r2SCAN+rVV10 shifted to the HSE06 gap run on SrCeAgSe3 (Cmcm, no. 63) finished: calculated E_onset − Eg = 1.22 eV, direct absorption edge (α = 10 μm⁻¹) = 4.19 eV, α_direct at λ = 589 nm = 0.00 per μm, theoretical maximum power conversion efficiency of a 0.5 μm thick solar cell from direct absorption = 3.3 %
r2SCAN shifted to the HSE06 gap run on LiBaSmS3 (Pnma, no. 62) (remark: 4f levels left out) finished: calculated E_onset − Eg = 0.46 eV, direct absorption edge (α = 10 μm⁻¹) = 4.10 eV, α_direct at λ = 589 nm = 0.00 per μm, theoretical maximum power conversion efficiency of a 0.5 μm thick solar cell from direct absorption = 3.1 %
r2SCAN+rVV10 shifted to the HSE06 gap run on Rb2SnTe3 (P-1) finished: calculated E_onset − Eg = 0.28 eV, direct absorption edge (α = 10 μm⁻¹) = 2.15 eV, α_direct at λ = 589 nm = 4.3 per μm, theoretical maximum power conversion efficiency of a 0.5 μm thick solar cell from direct absorption = 18.4 %
r2SCAN shifted to the HSE06 gap run on SrPtP2O7 (Imma, no. 74) finished: calculated E_onset − Eg = 2.13 eV, direct absorption edge (α = 10 μm⁻¹) = 4.45 eV, α_direct at λ = 589 nm = 0.00 per μm, theoretical maximum power conversion efficiency of a 0.5 μm thick solar cell from direct absorption = 0.4 %
r2SCAN+rVV10 shifted to the HSE06 gap run on CsBePaS4 (P2_1/m, no. 11) finished: calculated E_onset − Eg = 0.01 eV, direct absorption edge (α = 10 μm⁻¹) = 2.51 eV, α_direct at λ = 589 nm = 3.1 per μm, theoretical maximum power conversion efficiency of a 0.5 μm thick solar cell from direct absorption = 21.4 %
r2SCAN+rVV10 shifted to the HSE06 gap run on La3AsSe6 (Cmc2_1, no. 36) finished: calculated E_onset − Eg = 0.22 eV, direct absorption edge (α = 10 μm⁻¹) = 2.52 eV, α_direct at λ = 589 nm = 0.00 per μm, theoretical maximum power conversion efficiency of a 0.5 μm thick solar cell from direct absorption = 14.9 %
r2SCAN+rVV10 shifted to the HSE06 gap run on K2TeSe2 (Cmc2_1, no. 36) finished: calculated E_onset − Eg = 0.19 eV, direct absorption edge (α = 10 μm⁻¹) = 1.78 eV, theoretical maximum power conversion efficiency of a 0.5 μm thick solar cell from direct absorption = 26.9 %
r2SCAN shifted to the HSE06 gap + spin-orbit coupling run on SrPb2GeTe4 (P2/m, no. 10) finished: calculated E_onset − Eg = 0.24 eV, direct absorption edge (α = 10 μm⁻¹) = 1.33 eV, α_direct at λ = 589 nm = 71 per μm, theoretical maximum power conversion efficiency of a 0.5 μm thick solar cell from direct absorption = 6.0 %
r2SCAN+rVV10 shifted to the HSE06 gap run on PbInSeI (R3m) finished: calculated E_onset − Eg = 0.74 eV, direct absorption edge (α = 10 μm⁻¹) = 2.00 eV, α_direct at λ = 589 nm = 12 per μm, theoretical maximum power conversion efficiency of a 0.5 μm thick solar cell from direct absorption = 15.3 %
r2SCAN shifted to the HSE06 gap run on Li3TmBi2Se6 (C2/m, no. 12) (remark: 4f levels left out) finished: calculated E_onset − Eg = 0.52 eV, direct absorption edge (α = 10 μm⁻¹) = 2.85 eV, α_direct at λ = 589 nm = 0.00 per μm, theoretical maximum power conversion efficiency of a 0.5 μm thick solar cell from direct absorption = 7.3 %
r2SCAN shifted to the HSE06 gap run on Li3PaSn2Se6 (C2/m, no. 12) finished: calculated E_onset − Eg = 0.49 eV, direct absorption edge (α = 10 μm⁻¹) = 2.35 eV, α_direct at λ = 589 nm = 1.9 per μm, theoretical maximum power conversion efficiency of a 0.5 μm thick solar cell from direct absorption = 17.4 %
r2SCAN shifted to the HSE06 gap run on AgCuSbO4 (Imma) finished: calculated E_onset − Eg = 0.23 eV, direct absorption edge (α = 10 μm⁻¹) = 2.39 eV, α_direct at λ = 589 nm = 1.6 per μm, theoretical maximum power conversion efficiency of a 0.5 μm thick solar cell from direct absorption = 19.2 %